Computed values

orthorhombic Sn3La7N2 in Cmmm
functional: r2SCAN meta-GGA
elastic constant C11: 120 GPa
elastic constant C12: 35.8 GPa
elastic constant C13: 35.7 GPa
elastic constant C22: 92.5 GPa
elastic constant C23: 29.8 GPa
elastic constant C33: 135 GPa

monoclinic Ga2Zn3Y2 in C2/m
functional: r2SCAN meta-GGA
elastic constant C44: 48.6 GPa
elastic constant C55: 39.0 GPa
elastic constant C66: 65.2 GPa
elastic constant C15: 6.8 GPa
elastic constant C25: -12.2 GPa
elastic constant C35: -5.4 GPa

monoclinic SnPdS4 in C2/m
functional: r2SCAN+rVV10
elastic constant C11: 40.5 GPa
elastic constant C12: 20.2 GPa
elastic constant C13: 19.6 GPa
elastic constant C22: 153 GPa
elastic constant C23: 40.3 GPa
elastic constant C33: 147 GPa

TaRuRh2 in P4/mmm
functional: r2SCAN meta-GGA
elastic constant C11: 427 GPa
elastic constant C12: 242 GPa
elastic constant C13: 206 GPa
elastic constant C33: 457 GPa
elastic constant C44: 204 GPa
elastic constant C66: 222 GPa

hexagonal TaHfCAs in P63mc
functional: r2SCAN meta-GGA
elastic constant C11: 350 GPa
elastic constant C12: 111 GPa
elastic constant C13: 142 GPa
elastic constant C33: 386 GPa
elastic constant C44: 180 GPa

tetragonal Sn2InY in P4/mmm
functional: r2SCAN meta-GGA
elastic constant C11: 85.6 GPa
elastic constant C12: 48.2 GPa
elastic constant C13: 54.4 GPa
elastic constant C33: 79.4 GPa
elastic constant C44: 28.9 GPa
elastic constant C66: 28.6 GPa

hexagonal PtMg3Y3Ge2 in P-62m
functional: r2SCAN meta-GGA
elastic constant C11: 139 GPa
elastic constant C12: 36.7 GPa
elastic constant C13: 57.3 GPa
elastic constant C33: 136 GPa
elastic constant C44: 73.9 GPa

triclinic CoNi4MgO8 in P-1
functional: r2SCAN+U
elastic constant C11: 348 GPa
elastic constant C12: 93.7 GPa
elastic constant C13: 89.2 GPa
elastic constant C22: 280 GPa
elastic constant C23: 88.2 GPa
elastic constant C33: 248 GPa

Y3Mg3Pt2Ga in P-62m
functional: r2SCAN meta-GGA
elastic constant C11: 98.7 GPa
elastic constant C12: 55.3 GPa
elastic constant C13: 81.4 GPa
elastic constant C33: 89.5 GPa
elastic constant C44: 49.0 GPa

Tl2TeO3 in P21/c
functional: r2SCAN+rVV10
elastic constant C44: 17.4 GPa
elastic constant C55: 11.3 GPa
elastic constant C66: 22.7 GPa
elastic constant C15: 0.6 GPa
elastic constant C25: 2.7 GPa
elastic constant C35: 3.0 GPa

cubic AlHo3C in Pm-3m
functional: r2SCAN meta-GGA
elastic constant C11: 195 GPa
elastic constant C12: 33.6 GPa
elastic constant C44: 67.1 GPa

Sr3In9Ga2 in Immm
functional: r2SCAN meta-GGA
elastic constant C11: 63.5 GPa
elastic constant C12: 38.1 GPa
elastic constant C13: 30.8 GPa
elastic constant C22: 62.4 GPa
elastic constant C23: 26.3 GPa
elastic constant C33: 60.5 GPa

tetragonal Al2Ir2La in I4/mmm
functional: r2SCAN meta-GGA
elastic constant C11: 214 GPa
elastic constant C12: 99.2 GPa
elastic constant C13: 73.4 GPa
elastic constant C33: 172 GPa
elastic constant C44: 52.5 GPa
elastic constant C66: 82.9 GPa

tetragonal SnPd5Sc in P4/mmm
functional: r2SCAN meta-GGA
elastic constant C11: 195 GPa
elastic constant C12: 114 GPa
elastic constant C13: 126 GPa
elastic constant C33: 193 GPa
elastic constant C44: 76.8 GPa
elastic constant C66: 71.6 GPa

monoclinic Bi4In3Mg2 in C2/m
functional: r2SCAN+rVV10
remark: elastically unstable
elastic constant C44: 9.9 GPa
elastic constant C55: 13.2 GPa
elastic constant C66: -1.4 GPa
elastic constant C15: -7.6 GPa
elastic constant C25: 6.6 GPa
elastic constant C35: -3.7 GPa

tetragonal Al8NiY2 in P4/mmm
functional: r2SCAN meta-GGA
elastic constant C11: 198 GPa
elastic constant C12: 33.2 GPa
elastic constant C13: 39.2 GPa
elastic constant C33: 199 GPa
elastic constant C44: 65.3 GPa
elastic constant C66: 72.0 GPa

monoclinic Ta2SrO6 in C2/m
functional: r2SCAN meta-GGA
elastic constant C44: 52.1 GPa
elastic constant C55: 64.5 GPa
elastic constant C66: 48.7 GPa
elastic constant C15: 29.2 GPa
elastic constant C25: 14.8 GPa
elastic constant C35: 2.2 GPa

K2CuCl3 in Pnma
functional: r2SCAN+rVV10
elastic constant C11: 43.3 GPa
elastic constant C12: 11.7 GPa
elastic constant C13: 16.2 GPa
elastic constant C22: 43.6 GPa
elastic constant C23: 22.0 GPa
elastic constant C33: 43.6 GPa

monoclinic IrK3Rb2O6 in C2/m
functional: r2SCAN meta-GGA
elastic constant C46: -6.0 GPa

rhombohedral Rh4FeSi2 in R-3m
functional: r2SCAN meta-GGA
elastic constant C11: 357 GPa
elastic constant C12: 162 GPa
elastic constant C13: 168 GPa
elastic constant C33: 330 GPa
elastic constant C44: 101 GPa
elastic constant C14: 17.9 GPa

cubic perovskite NiSrO3
functional: r2SCAN+U
elastic constant C11: 253 GPa
elastic constant C12: 81.6 GPa
elastic constant C44: 59.4 GPa

Rb2Si4O9 in P63/m
functional: r2SCAN meta-GGA
elastic constant C11: 185 GPa
elastic constant C12: 29.1 GPa
elastic constant C13: 57.9 GPa
elastic constant C33: 279 GPa
elastic constant C44: 58.9 GPa

rhombohedral Hf4InS8 in R-3m
functional: r2SCAN+rVV10
elastic constant C11: 121 GPa
elastic constant C12: 22.0 GPa
elastic constant C13: 2.8 GPa
elastic constant C33: 21.3 GPa
elastic constant C44: 10.5 GPa
elastic constant C14: -3.9 GPa

orthorhombic YAsSe in Pnma
functional: r2SCAN meta-GGA
elastic constant C44: 84.1 GPa
elastic constant C55: 40.9 GPa
elastic constant C66: 41.2 GPa

Ti(IO3)4 in P-1
functional: r2SCAN meta-GGA
elastic constant C44: 23.2 GPa
elastic constant C55: 19.7 GPa
elastic constant C66: 25.6 GPa
elastic constant C14: -7.9 GPa
elastic constant C15: -0.2 GPa
elastic constant C16: 3.9 GPa

monoclinic C2H6O in Pc
functional: r2SCAN+rVV10
elastic constant C44: 3.9 GPa
elastic constant C55: 7.3 GPa
elastic constant C66: 7.0 GPa
elastic constant C15: -3.0 GPa
elastic constant C25: -1.0 GPa
elastic constant C35: -5.2 GPa

monoclinic AlIn3Au2Ca2 in Cm
functional: r2SCAN meta-GGA
elastic constant C44: 57.2 GPa
elastic constant C55: 44.2 GPa
elastic constant C66: 31.0 GPa
elastic constant C15: -1.6 GPa
elastic constant C25: 1.7 GPa
elastic constant C35: 1.2 GPa

half-Heusler RuHfSb
functional: r2SCAN meta-GGA
elastic constant C11: 238 GPa
elastic constant C12: 112 GPa
elastic constant C44: 44.8 GPa

Sr3Mg2Al9 in Immm
functional: r2SCAN meta-GGA
elastic constant C44: 36.5 GPa
elastic constant C55: 35.8 GPa
elastic constant C66: 51.1 GPa

tetragonal CoMn4V5 in P4/mmm
functional: r2SCAN meta-GGA
elastic constant C11: 205 GPa
elastic constant C12: 56.4 GPa
elastic constant C13: 47.6 GPa
elastic constant C33: 254 GPa
elastic constant C44: 83.8 GPa
elastic constant C66: 96.7 GPa

monoclinic Ga5Zn2Mg4 in P2/m
functional: r2SCAN meta-GGA
elastic constant C11: 90.8 GPa
elastic constant C12: 49.0 GPa
elastic constant C13: 47.3 GPa
elastic constant C22: 71.6 GPa
elastic constant C23: 44.3 GPa
elastic constant C33: 98.9 GPa

monoclinic FeTi2O10P2 in P21/c
functional: r2SCAN+U
elastic constant C44: 52.3 GPa
elastic constant C55: 46.7 GPa
elastic constant C66: 51.6 GPa
elastic constant C15: 21.9 GPa
elastic constant C25: 19.9 GPa
elastic constant C35: 26.3 GPa